{"compound": "alpha-quartz SiO2", "space_group": "P3221", "system": "C on Si's site next to Ga on Si's site, charge 0, spin 1/2, about C1 symmetry, nucleus: O with 2 Si at 1.60 to 1.62 Å, 2.58 Å from the atom with the most spin", "method": "PBEsol on HSE06 geometries", "isotropic ¹⁷O hyperfine coupling a [MHz]": 0.12, "axial ¹⁷O hyperfine coupling b (A∥ = a + 2b) [MHz]": -14.8, "quadrupole coupling eQVzz/h of ¹⁷O [MHz]": -4.64, "net spin on the atom (in its Voronoi cell) [electrons]": 0.086}
{"compound": "WO2F2(ads) on Si-terminated WSi2(112), tetragonal phase", "method": "rev-vdW-DF2", "remark": "this method missed its lab check", "adsorption energy (negative if bound) [eV]": -3.00, "formation energy (against W(s), HF(g), H2O(g) and H2(g)) [eV]": -3.76}
{"compound": "B3 AlAs", "system": "Be dopant on an Al site (Be_{Al})", "method": "DFT-HSE06", "remark": "not checked against measurements", "highest stable charge [e]": 0.00, "lowest stable charge [e]": -1}
{"compound": "the gas-phase dissociation AlMe(O2CH) → Al(O2CH) + CH3", "method": "CCSD(T)//ωB97X-D3(BJ)", "remark": "not checked against measurements", "bond dissociation energy at 0 K [eV]": 1.82}
{"compound": "butanal adsorbed on amorphous HfO2 with 6.7 OH per nm²", "system": "coverage 0.84 per nm², intact", "method": "HSE06-D3//r²SCAN+rVV10", "remark": "not checked against measurements; one small patch, and a learned potential made the glass; a bond of the surface opens", "adsorption energy (negative if bound) [eV]": -1.26}
{"compound": "amorphous In-Ga-Zn-O (In:Ga:Zn = 4:1:1)", "system": "O atom (bonded to 3 In; 2.56 Å from the defect) at interstitial H (charge -1; as a hydroxyl; nearest metals In at 2.4 Å, In at 2.5 Å, In at 2.8 Å, In at 2.9 Å and In at 2.9 Å)", "method": "HSE06 on r²SCAN geometries", "remark": "such values missed their lab check; a learned potential made the glass; it may ionize in a larger cell; metals trap two of the electrons, and in HSE06 such forms are almost never as stable as charge +1; includes a lasting rearrangement of the glass", "quadrupole coupling C_Q of ¹⁷O [MHz]": 4.68}
{"compound": "the reaction Ru(C6H6)(chd)* → Ru(cyclo[CH2CHCHCHCHCH])(C6H6)* + H* on Ru(0001) precovered with 7.5 O per nm²", "system": "1.59 nm² cell, chd: 1,3-cyclohexadiene", "method": "rev-vdW-DF2", "remark": "this method missed its lab check on clean surfaces' barriers; any barrier to entering the layer is left out", "energy of the transition state relative to the gas-phase reactant [eV]": -0.15}
{"compound": "the reaction SiHOCH(CH2N(CH3)2)(CH3)* → SiOCH(CH2N(CH3)2)(CH3)* + H* on Ni/Si-terminated NiSi(111)", "method": "harmonic transition-state theory on optB88-vdW//rev-vdW-DF2", "remark": "the same calculation in rev-vdW-DF2 missed its lab check on barriers; the saddle has no imaginary mode on a rigid slab", "log10 of the backward rate constant in s⁻¹ (300 °C, per site at unit coverages)": 2.0}
{"compound": "aqueous [VO2(C2H4NO2)(OH)]⁻", "system": "distorted trigonal bipyramidal, singlet, ligand bound by 1 amine N and 1 carboxyl O; ligand, in any protonation state: glycinate", "method": "ωB97M-V/SMD//B3LYP-D4 with no outer waters", "Wiberg bond order from V to the ligand's carboxyl O": 0.36, "Wiberg bond order from V to the ligand's amine N": 0.35, "Wiberg bond order from V to oxo": 1.74, "Wiberg bond order from V to hydroxide": 0.70}
{"compound": "CuCl2(001) facet", "system": "reaction Cu(N2H4)* + 2 Cl* → Cu vacancy + CuCl2(N2H4)(g) at a top Cu atom (originally bonded to 4 Cl), simulation cell with a 1.67 nm² cross-section parallel to the surface", "method": "HSE06-D3(BJ)//r²SCAN+rVV10", "remark": "not checked against measurements; a lower magnetic state may exist; a state may be metastable; its electronic state is in doubt", "desorption energy of the etch product [eV]": 2.53}
{"compound": "a-InZnO (In:Zn = 1:1)", "system": "O atom (bonded to 1 In and 2 Zn; to 1 In and 3 Zn without the defect; 2.35 Å from the defect) at interstitial H (charge -1; as a hydroxyl; nearest metals In at 2.6 Å, In at 2.7 Å, In at 2.7 Å, Zn at 2.9 Å and Zn at 3.1 Å)", "method": "LAK on r²SCAN geometries", "remark": "such values missed their lab check; a learned potential made the glass; metals trap two of the electrons, and in HSE06 such forms are almost never as stable as charge +1; includes a lasting rearrangement of the glass", "quadrupole coupling C_Q of ¹⁷O [MHz]": -3.96}
{"compound": "Al in place of one Si atom 5.3 Å below the Si-terminated ZrSi2(021) surface", "system": "axes c < a < b", "method": "RPBE on rescaled rev-vdW-DF2 geometries", "remark": "the same calculation in rev-vdW-DF2 missed its lab check on pure metals", "substitution energy (Al taken from solid Al, Si returned to solid Si) [eV]": 0.28}
{"compound": "B at the symmetric Σ9 (114)[1-10] tilt GB in Mo (bcc)", "system": "interstitial impurity, 1.19 impurity atoms per nm²", "method": "DFT-r2SCAN", "shortest B-Mo distance [Å]": 2.25, "Bader charge of the B solute [e]": -1.12, "expansion normal to the boundary, relative to the clean one [Å]": 0.06}
{"compound": "loss of CH3 from CH3CF2 to give CF2 in the gas phase", "system": "parent molecule: 1,1-difluoroethyl radical", "method": "PBE0-D3(BJ)//ωB97X-D3(BJ)", "remark": "not checked against measurements", "bond dissociation energy at 0 K [eV]": 2.81}
{"compound": "amorphous In-Ga-Zn-O (In:Ga:Zn = 5:1:3)", "system": "In atom (bonded to 5 O at 2.01 to 2.53 Å), no defects, quench #4", "method": "LAK on r²SCAN geometries", "remark": "such values missed their lab check, which had only other elements; a learned potential made the glass", "quadrupole coupling C_Q of ¹¹⁵In [MHz]": 186}
{"compound": "low-density a-InGaZnO4 model with ρ = 4.75 g·cm⁻³", "system": "Ga atom (neighbours O at 1.80, 1.86 and 1.97 Å; H at 1.56 Å; nearest metal Zn at 2.78 Å; 1.56 Å from the defect) at interstitial H (charge -1; as H on metal; nearest metals Ga at 1.6 Å, Zn at 2.4 Å, Ga at 3.3 Å, Zn at 3.4 Å and Zn at 3.5 Å)", "method": "HSE06 ΔSCF on r²SCAN geometries", "remark": "not checked against measurements; a learned potential made the glass; usually not the lowest form at this charge; without the cell's charged background, about 0.2 eV higher per unit of positive charge", "core-level Ga 2p binding-energy shift (relative to its element's mean in the defect-free film) [eV]": -0.45}